DFT results

Compound  Symmetry  Case  Theory  net magnetization [μB per atom]
Co4PdNi  P-6m2  (11-20)-oriented surface, 5.1 Å thick layer  HSE06  1.58
IrCo  P-3m1  (10-10)-oriented surface, 9.2 Å thick layer  HISS  1.30
MnFeGe  Pmmn  (0 1 0)-oriented surface, 9.4 Å thick layer  LDA  1.71
NaNpCO5  Pmn21  (100) surface, 4.9 Å film  HISS  0.25
Fe5Co6Ga  Immm  -  r2SCAN  2.06
VCrPt6  P4/mmm  -  r2SCAN  0.54
PdNi4Cu4  I4/mmm  (0 0 1)-oriented surface, 7.1 Å thick layer  r2SCAN  0.32
Co3PtNi3  P63/m  (0001)-oriented surface, 6.1 Å thick layer  r2SCAN+rVV10  1.22